Simulation summary

Crystal  System  Theory  Remark  Defect level (+2/+1) above E<sub>V</sub> of 4H-SiC [eV]  Depth of the +2/+1 charge transition level below the conduction band edge of 4H-SiC [eV]  +2/+1 CTL referenced to the VBM of amorphous SiO<sub>2</sub> [eV]  E<sub>c</sub> − E(+2/+1), amorphous SiO<sub>2</sub> [eV]
vacancy on an O site near the interface of SiO<sub>2</sub> with polar-face 4H-SiC (structure model 3)  depth 5.3 Å from interface 1 into amorphous SiO<sub>2</sub>, 4H-SiC Si face (0001), site bonded to 2 Si  HSE06  one site in one model; a metastable level; not converged with the cell's size; this method missed its lab check  2.11  1.02  4.78  2.69